{"formula": "surface step CH3C(CH2)O* + O* → CH3C(CH)O* + OH* on the (110) face of molybdenum", "xc": "harmonic transition-state theory on r²SCAN+rVV10//rev-vdW-DF2", "remark": "the same calculation in rev-vdW-DF2 missed its lab check on barriers", "log10 of the forward rate constant in s⁻¹ (200 °C, per site at unit coverages)": -0.5, "log10 of the forward rate constant in s⁻¹ (300 °C, per site at unit coverages)": 1.9, "log10 of the forward rate constant in s⁻¹ (400 °C, per site at unit coverages)": 3.5, "log10 of the backward rate constant in s⁻¹ (300 °C, per site at unit coverages)": 7.2}
{"formula": "CH2NC dissociation into CH2 and CN on the Si-terminated (011) surface of IrSi (lattice axes b < a < c)", "xc": "harmonic transition-state theory on optB88-vdW//rev-vdW-DF2", "remark": "the same calculation in rev-vdW-DF2 missed its lab check on barriers", "log10 of the forward rate constant in s⁻¹ (200 °C)": -0.6, "log10 of the forward rate constant in s⁻¹ (300 °C)": 2.1, "log10 of the forward rate constant in s⁻¹ (400 °C)": 4.0, "log10 of the backward rate constant in s⁻¹ (300 °C, per site at unit coverages)": 3.9}
{"formula": "reaction Ir(Me-amd)(CO)* → Ir(Me-amd)* + CO* on Al/Ir-terminated IrAl(110)", "case": "Me-amd: N,N'-dimethylacetamidinate", "xc": "harmonic transition-state theory on optB88-vdW//rev-vdW-DF2", "remark": "the same calculation in rev-vdW-DF2 missed its lab check on barriers", "log10 of the forward rate constant in s⁻¹ (200 °C)": 0.6, "log10 of the forward rate constant in s⁻¹ (300 °C)": 2.7, "log10 of the forward rate constant in s⁻¹ (400 °C)": 4.2, "log10 of the backward rate constant in s⁻¹ (300 °C, per site at unit coverages)": 4.1}
{"formula": "surface step CHCHC(C)O* + O* → CCHC(C)O* + OH* on the (10-15) face of ruthenium", "xc": "harmonic transition-state theory on r²SCAN+rVV10//rev-vdW-DF2", "remark": "the same calculation in rev-vdW-DF2 missed its lab check on barriers", "log10 of the forward rate constant in s⁻¹ (200 °C, per site at unit coverages)": -0.5, "log10 of the forward rate constant in s⁻¹ (300 °C, per site at unit coverages)": 1.9, "log10 of the forward rate constant in s⁻¹ (400 °C, per site at unit coverages)": 3.6, "log10 of the backward rate constant in s⁻¹ (300 °C, per site at unit coverages)": 1.7}